DFT results

Q: What does r²SCAN give for Li2GaMnSe4 (P2/m)?
A: The density of states N(E) averaged over approximately EF ± 0.2 eV is 0.206 states/eV per atom, the spin polarisation of the electronic states near the Fermi level is 95.24 % and the largest atomic spin magnetic moment is 4.011 Bohr magnetons.

Q: What does GGA-PBEsol give for KHf₃O₂ (Immm, #71)?
A: The V/N is 17.0 Å³ per atom.

Task: estimate the PBEsol+DMFT result for 1T-TiTe₂ (P3̄m1, #164) (uniaxial ε_[112̄0] = +1%, ε⊥ = 0).
Answer: largest long-lived d-shell local moment in the paramagnetic state 0.098 Bohr magnetons, largest equal-time local magnetic moment of any d shell 1.542 Bohr magnetons and effective mass enhancement 1.151

Q: What does GGA-PBEsol give for LiUFe₄As₄ (Cmmm, #65) (remark: doubtful)?
A: The net spin moment is 0.16 μB/atom.

Task: estimate the DFT-LDA result for Pb₂HgS₂I₂ (C2/m, #12) (remark: doubtful: it includes the strain energy of another functional's geometry).
Answer: formation enthalpy -0.64 eV per atom

Task: estimate the PBEsol+D3(BJ) result for ordered AlCl₀.₅Br₂.₅ (Pm, #6).
Answer: directional harmonic mean hole mass ⟨1/mh*⟩⁻¹ 2.507 m_e

Q: What does PET-OMAD-S (machine-learned potential) give for CsCl-type PdAl (+1.6% biaxial (001) strain at constant perpendicular cell length)?
A: The elastic strain energy is 7.051 meV atom⁻¹ and the average in-plane stress (tensile positive) is 4.817 GPa.

Q: What does r²SCAN give for alpha-AgGaO₂ ((0001)-plane biaxial strain: +1.5%)?
A: The electron band mass is 0.34 m_e.

Task: estimate the GGA-PBEsol result for MoAgCl₆ (R3̄, #148) (ε_[11̄00] = -1%, uniaxial).
Answer: V/N 22.5 Å³ per atom

Q: What does HSE give for K₂Ga₂As₃ (P2₁/c, #14)?
A: The theoretical minimum direct energy gap is 1.830 eV and the directional harmonic mean hole mass ⟨1/mh*⟩⁻¹ is 0.402 m_e.

Task: estimate the r²SCAN result for NaTiHfTe₄ (Cm, #8).
Answer: mass per unit volume 5.786 g cm⁻³, average distance from each atom to its closest neighbor 2.882 Å, lattice parameter a 16.07 Å, length of lattice vector b 3.987 Å, c-axis length 6.857 Å and lattice parameter β (conventional cell) 96.99 °

Q: What does GGA-PBEsol give for Mo₅Al₂C₃ (R3̄m, #166) (cell parameters taken from Cr₅Al₂C₃)?
A: The density of states N(E) averaged over approximately EF ± 0.2 eV is 0.567 states/eV per atom.